Simulation summary

According to r2SCAN+rVV10, the reaction Ti(NMe2)4 → C8H23N4Ti* + H* (by C-H scission; Ti(NMe2)4 = tetrakis(dimethylamido)titanium) at a full inhibitor layer of aniline (bound by aniline → C6H6N* + ½ H2; 1.9 per nm²), less one molecule per cell, on clean (0001) facet of Ru (1.57 nm² cell) (remark: not checked against measurements) has an apparent barrier (transition state vs. separated reactants) of -2.36 eV, an energy barrier with respect to the adsorbed state of 0.45 eV, a change in transition-state energy due to the inhibitor (inhibited − uninhibited, most favorable site on each) of 0.98 eV and a ΔEr for forming the adsorbed products from the non-interacting reactants of -3.40 eV.

At the r2SCAN+rVV10 level, the reaction BH3(g) → BH2* + H* (dissociative adsorption) at the two atoms of one dimer (bare Si and bare Si) on bare Si0.5Ge0.5(001)-2×1 surface, epitaxially strained to silicon (−2.0%) (2.36 nm² cell) (remark: one random arrangement of the alloy) shows a transition-state interatomic distance of the B–Si bond made in the reaction of 1.97 Å, a transition-state interatomic distance of the H–Si bond made in the reaction of 1.52 Å, a R(B-H) in the transition-state geometry, bond broken of 1.93 Å and a lower bound on the imaginary mode frequency at the first-order saddle point of 283 1/cm.

According to rev-vdW-DF2, the reaction Ta(N(CH3)2)2N* → Ta(N(CH3)2)2* + N* on N-terminated ε-TaN(10-11) (remark: the saddle has no imaginary mode on a rigid slab) has a Ta-N bond length in the transition state (breaking bond) of 3.38 Å, a Bader charge on the adsorbate in the transition state (net) of -0.63 e and a change in forward activation energy on including zero-point energy of -0.05 eV.

According to r2SCAN-D4//ωB97X-D3(BJ), gaseous NClBr2 (name: dibromochloroamine) (remark: this method's mean absolute error is over its lab check's limit) has a vertical IP of 9.65 eV.

At the rev-vdW-DF2 level, the dissociation of adsorbed HCN into adsorbed CH and N on the Al/Rh-terminated RhAl(110) surface (remark: this method missed its lab check) shows an activation barrier relative to the adsorbed reactant of 1.79 eV and an apparent activation energy relative to the gas-phase reactant of 0.46 eV.

At the r2SCAN with HSE06 band edges level, Hf on Al's site in Al7BN8 (space group Cm) (an ordered alloy, on the 4b site with 4 N neighbours at a mean 1.90 Å) (remark: a lower state may be missing; this method missed its lab check) shows a maximum stable charge state of 1 e and a minimum stable charge q_min of -1 e.

According to r2SCAN+rVV10, the reaction O(surface) + 2 HBr(g) → 2 Br(surface) + H2O(g) on initially clean rutile TiO2(110) with 3.5 O atoms per nm² each replaced by 2 Br atoms (1.15 nm² cell) (remark: not checked against measurements; sensitive to the slab's thickness) has an average reaction energy from zero to this coverage of -0.88 eV and a coverage-averaged reaction energy, 2.6 nm⁻² → this coverage of -0.30 eV.

At the ωB97M-V/C-PCM//B3LYP-D4 level, Ga–N bond cleavage in GaCl2(H2O)-NH2 (a cluster model of GaN) by HBr in aqueous solution (3 further explicit waters, etchant at 1 mol/L, its parts already together, a path on which the metal first binds the new group) (remark: this method missed its lab check; the metal has fewer neighbors than in many solids, so may react far more easily than its film; the metal may hold too few waters; ωB97M-V's barriers on metals are below measured ones) shows a ΔG‡(25 °C, largest rise from reactants or any earlier minimum) of 51.7 kJ/mol and a per-bond log10 TST rate (rate in s⁻¹) for 1 M preassociated etchant at T = 25 °C of 3.7.

At the DFT (r2SCAN) level, Al-substituted polar orthorhombic ZrO2 with Al on 6.25% of cation sites and 1.56% of the O sites vacant to compensate it ((001) film at 0% biaxial strain, one quasi-random Zr30Al2O63 cell, single domain, axis 1 the long one and 3 along the polarization as counted from fluorite) (remark: not checked against measurements) shows a C11 of 298 GPa, a C22 of 378 GPa, a C33 of 391 GPa, a C23 of 132 GPa, a C13 of 93 GPa and a C12 of 119 GPa.

At the PBEsol ΔSCF on r2SCAN geometries level, the point defect H_{i} in zinc blende indium phosphide (charge -1, atom: In with 1 H at 2.06 Å and 4 P at 2.56 to 2.74 Å, 2.1 Å from the defect) (remark: such values missed their lab check, which had only other elements; one k-point can split like atoms by about 0.3 eV) shows an In 3d core-level shift relative to the perfect crystal of -0.57 eV.

At the r2SCAN+rVV10 level, Au/h-BN free-standing monolayer with a pentagon-heptagon grain boundary, tilt angle 21.8°, homoelemental N-N bonds (one Au atom) (at the transition state for passing through) shows a Δz from the sheet mid-plane (positive upward) of 1.01 Å, a Bader charge on the Au atom of 0.30 e, a Hirshfeld spin population of Au, N↑ − N↓ of 0.20 Bohr magnetons, a total magnetization of 1 Bohr magnetons, a shortest Au–N interatomic distance of 2.01 Å and a shortest Au–B interatomic distance of 2.11 Å.

According to rev-vdW-DF2, the elementary step CH2CHO* + * → CH2CH* + O* on Mo(110) (remark: this method missed its lab check) has an activation barrier relative to the adsorbed reactant of 0.55 eV.

At the r2SCAN with HSE06 band edges level, the point defect Ru_{i} in hafnium silicate (space group I41/amd) (in the growth that favours it most, with chemical potentials relative to the elements of 0 eV for Ru) (remark: a lower state may be missing; not checked against measurements) shows a defect formation energy ΔHD,q (q = +2, EF = EV) of -1.26 eV, a defect formation energy ΔHD,q (q = +1, EF = EV) of 2.65 eV, a defect formation energy ΔHD,q (q = 0, EF = EV) of 6.77 eV, a defect formation energy ΔHD,q (q = -1, EF = EV) of 11.97 eV, a defect formation energy ΔHD,q (q = -2, EF = EV) of 16.93 eV and a defect formation energy ΔHD,q (q = -3, EF = EV) of 24.05 eV.

At the binary-encounter-Bethe (BEB) theory on Hartree-Fock orbitals with an ωB97M-V threshold level, gaseous WO(OH) (name: hydroxooxotungsten) (remark: not checked against measurements; Hartree-Fock's electronic state may differ from DFT's) shows a rate coefficient for ionization by electron impact (Maxwell–Boltzmann distribution, k_BT_e = 2 eV) of 2.4e-16 m³/s, a rate coefficient for ionization by electron impact (Maxwell–Boltzmann distribution, k_BT_e = 3 eV) of 1.7e-15 m³/s, a rate coefficient for ionization by electron impact (Maxwell–Boltzmann distribution, k_BT_e = 5 eV) of 1.1e-14 m³/s and a rate coefficient for ionization by electron impact (Maxwell–Boltzmann distribution, k_BT_e = 10 eV) of 5.3e-14 m³/s.

At the hybrid DFT (HSE06) level, As-doped wurtzite Al0.75Sc0.25N (8.33% anion substitution) (stress-free, one quasi-random Al36Sc12N44As4 cell) (remark: this method missed its lab check) shows a calculated bandgap energy (counting any defect levels) of 2.5 eV.

At the DFT (PBEsol) level, the Σ41 (540)[001] symmetric tilt grain boundary in rock-salt TiN (remark: not checked against measurements; a lower structure may exist) shows a specific grain boundary energy of 1.840 J m-2.

According to RPBE, an O vacancy near the interface of amorphous SiO2 on amorphous InGaZnO4 (model 2) (1.2 Å into the amorphous InGaZnO4 from interface 1, total charge 0, reaction: the O vacancy + H2 → 2 H on its cations) (remark: one path at one site in one model; the products have a lower arrangement; not checked against measurements) has a final-state energy, EFS, with the bare neutral site and H2 in the gas phase as the energy zero of 1.10 eV.

At the ωB97M-V/SMD//B3LYP-D4 with no outer waters level, the monocation [Ag(C6H5N3)(H2O)3]⁺ in water solution (roughly tetrahedral, singlet, ligand bound by 1 ring N, protonated at ring N; ligand, in any protonation state: benzotriazole) (remark: a structure keeps a stray imaginary mode) shows an E_HOMO of -9.238 eV, a LUMO energy (may be a diffuse state) of 0.199 eV, a Gibbs energy of solvation in a continuum solvent of -263.2 kJ/mol and a μ (center-of-mass origin) of 6.47 D.

At the ωB97X-D3(BJ) level, gaseous SiFBr2⁻ (singlet, anion of: dibromofluorosilyl radical) shows a zero point energy (ZPE) of 0.119 eV.

At the PBEsol + Boltzmann transport with a constant mean free path level, Sr4Bi3 (space group I-43d) (r2SCAN structure) (remark: the same calculation in r2SCAN missed its lab check; without dispersion, so weakly bound layers or chains may lie too far apart) shows an initial slope dρ_H/dB of the ordinary Hall resistivity at 295 K (negative if electron-like) of 16.6 ×10⁻¹⁰ m³/C.

According to ωB97M-V//ωB97X-D3(BJ), gaseous TaF5(NCMe) (name: (acetonitrile)pentafluorotantalum) has a weight of C-centered 2p orbitals in the relaxed anion's excess-electron orbital of 36 %, a weight of N-centered 2p orbitals in the relaxed anion's excess-electron orbital of 28 %, a weight of Ta-centered 5d orbitals in the relaxed anion's excess-electron orbital of 11 %, a weight of C-centered 2s orbitals in the relaxed anion's excess-electron orbital of 10 %, a weight of F-centered 2p orbitals in the relaxed anion's excess-electron orbital of 5 % and a weight of H-centered 1s orbitals in the relaxed anion's excess-electron orbital of 4 %.

According to r2SCAN+rVV10, Na-Al co-doped wurtzite ZnO with 16.7% Na and 16.7% Al on the cation sites (stress-free, one quasi-random Zn32Na8Al8O48 cell) (remark: not checked against measurements) has a static dielectric constant in the c-plane, strain-clamped of 8.40 and a static dielectric constant along c at fixed strain of 9.00.

According to LAK on r2SCAN geometries, an O atom (bonded to 1 In, 1 Ga and 1 Zn; 3.73 Å from the defect) at interstitial H (charge -1; as a hydroxyl; nearest metals Zn at 2.5 Å, In at 2.5 Å, In at 2.7 Å, Zn at 2.7 Å and Zn at 2.8 Å) in amorphous phase of InGaZnO4 (270 K/ps quench) (remark: such values missed their lab check; a learned potential made the glass; the structure isn't a minimum in HSE06; it may ionize in a larger cell; metals trap two of the electrons, and in HSE06 such forms are almost never as stable as charge +1; includes a lasting rearrangement of the glass) has a ¹⁷O quadrupolar coupling constant C_Q of 4.36 MHz.

According to CCSD(T)//ωB97X-D3(BJ), the gas-phase dissociative electron attachment e⁻ + SnH3(OiPr) → SnH2(OiPr)⁻ + H (remark: not checked against measurements) has a thermochemical threshold at 0 K of 0.90 eV.

According to r2SCAN+rVV10//rev-vdW-DF2, the surface reaction CoF* ⟶ Co* + F* on the Co/Si-terminated CoSi(100) slab (remark: the same calculation in rev-vdW-DF2 missed its lab check; the energy of spin polarization is rev-vdW-DF2's; the saddle has no imaginary mode on a rigid slab; the slab's lower magnetic state isn't used) has an activation barrier relative to the adsorbed reactant of 0.72 eV.

According to B2GP-PLYP-D3(BJ)//ωB97X-D3(BJ), the gas-phase ion-pair formation e⁻ + Ir(C5Me5)(CO)2 → Ir(CO)2⁻ + C5Me5⁺ + e⁻ (remark: not checked against measurements) has a thermochemical threshold at 0 K of 8.92 eV.

At the B2GP-PLYP-D3(BJ)//ωB97X-D3(BJ) level, the gas-phase dissociation Zn(SMe) → Zn + SMe (remark: not checked against measurements) shows a ΔE_diss(0 K) of 0.93 eV.

At the LAK on r2SCAN geometries level, an O atom (bonded to 4 In; 3.73 Å from the defect) at an O vacancy holding one H (charge +1; as H on metal; the missing O was bonded to 1 Ga and 2 Zn; nearest metals Ga at 1.9 Å, Zn at 2.0 Å, Zn at 2.3 Å, In at 3.0 Å and Ga at 3.4 Å) in amorphous In-Ga-Zn oxide (In:Ga:Zn = 5:1:3) (remark: such values missed their lab check; a learned potential made the glass) shows a ¹⁷O quadrupolar coupling constant C_Q of -1.47 MHz.

At the ωB97M-V//r2SCAN+rVV10 level, the reaction GeH4 → GeH3* + H* (opening one of the surface's Si-Si bonds) on Si(110) surface with each topmost Si atom capped by one hydrogen atom (1.25 nm² cell) (remark: not checked against measurements) shows a ΔEr for forming the adsorbed products from the non-interacting reactants of 0.63 eV.

At the optB88-vdW//r2SCAN+rVV10 level, the reaction O-H* + AlMe2(OiPr) → O-AlMe(OiPr)* + CH4 (AlMe2(OiPr) = isopropoxodimethylaluminium) at a full inhibitor layer of acetylacetone (enol) (bound by Hacac + OH* → C5H7O2* + H2O; 3.6 per nm²) on a-Al2O3 (7.2 OH/nm²) (1.11 nm² cell) (remark: not checked against measurements; one patch of a glass that a learned potential made; the slab has a lower form) shows an apparent barrier (transition state vs. separated reactants) of -0.18 eV, an energy barrier with respect to the adsorbed state of 1.56 eV, a change in transition-state energy due to the inhibitor (inhibited − uninhibited, most favorable site on each) of 1.64 eV, a ΔEr for forming the adsorbed products from the non-interacting reactants of -2.07 eV and a net reaction energy with reactants and products at infinite separation of -1.95 eV.

According to B2GP-PLYP-D3(BJ)//ωB97X-D3(BJ), dissociative electron capture by gaseous Si(O)H(OH) to form the Si(O)H⁻ anion and neutral OH (remark: not checked against measurements) has a thermochemical threshold at 0 K of 3.49 eV.

According to harmonic transition-state theory on r2SCAN+rVV10//rev-vdW-DF2, nitrogen loss from adsorbed CH2C(CH)N (CH2C(CH)N* → CH2CCH* + N*) on the Ni/Si-terminated NiSi(010) slab with bulk axes b < a < c (remark: the same calculation in rev-vdW-DF2 missed its lab check on barriers) has a lg(k_fwd/s⁻¹) at 200 °C of -1.6, a lg(k_fwd/s⁻¹) at 300 °C of 1.1, a lg(k_fwd/s⁻¹) at 400 °C of 3.0 and a log10 of the reverse rate constant in s⁻¹ at 300 °C, per site at unit coverages of -8.8.